{"compound": "Fe₂MnNi₃", "space_group": "P4/mmm", "method": "DFT-PBEsol", "formation energy per atom [eV per atom]": -0.02}
{"compound": "ordered Ba₀.₅Sr₀.₅Zr₀.₅Ti₀.₅O₃", "space_group": "Pmm2", "system": "-1.6% uniaxial strain along [001]", "method": "rigid-ion Morse (force field)", "V/N [Å3/atom]": 13.4}
{"compound": "ordered Al₀.₅In₀.₅GaO₃", "space_group": "P3̄m1", "method": "GW (G₀W₀@PBE)", "calculated bandgap [eV]": 3.82}
{"compound": "C₂HfVW", "space_group": "R3m", "method": "DFT (LDA)", "electronic density of states near the Fermi level (within about 0.2 eV) [states/eV per atom]": 0.324}
{"compound": "CsRbHfI6", "space_group": "F-43m", "method": "DFT (LDA)", "remark": "doubtful: it includes the strain energy of another functional's geometry", "formation energy per atom [eV per atom]": -1.58}
{"compound": "Al₄FeHgSe₈", "space_group": "F4̄3m", "system": "+1.5% biaxial strain in the (001) plane", "method": "PET-OMat-S+D3(BJ) (machine-learned potential)", "E_strain [meV/atom]": 2.013, "mean in-plane stress σ∥ (positive = tensile) [GPa]": 0.967}
{"compound": "Al", "method": "PBE+rVV10L", "electronic density of states near the Fermi level (within about 0.2 eV) [states/eV per atom]": 0.382, "mean magnitude of the group velocity on the Fermi surface [10⁵ m/s]": 14.81}
{"compound": "Pt6InAs", "space_group": "P4/mmm", "method": "PET-MAD-S 1.6 (machine-learned potential)", "lowest Γ-point phonon frequency excluding acoustic modes (imaginary reported as negative) [cm⁻¹]": -123.8}
{"compound": "Al₃C₅Ta₃", "space_group": "P6₃/mmc", "method": "PET-MAD-S 1.6 (machine-learned potential)", "second-order elastic constant C44 [GPa]": 175.8, "Poisson's ratio (Voigt–Reuss–Hill average)": 0.222, "isotropic aggregate VP [km s⁻¹]": 6.534, "vt (polycrystal) [km s⁻¹]": 3.907, "elastic-constant Debye temperature TD [K]": 575.9}
{"compound": "Al₂B₆Cr", "space_group": "R3̄m", "method": "MACE-MPA-0 (machine-learned potential)", "remark": "without LO-TO splitting", "top zone-centre optical mode [cm⁻¹]": 856}
{"compound": "ordered Cd₀.₅Mg₀.₅S₀.₅Se₀.₅", "space_group": "P3m1", "system": "+0.5% biaxial strain in the (11-20) plane", "method": "DFT (LDA)", "harmonic average of the effective mass of holes over crystal directions [m₀]": 0.357}
{"compound": "NiRu₅", "space_group": "P6̄m2", "system": "on the lattice of Ru5Pt", "method": "DFT-PBEsol", "electronic density of states near the Fermi level (within about 0.2 eV) [states/eV per atom]": 1.050}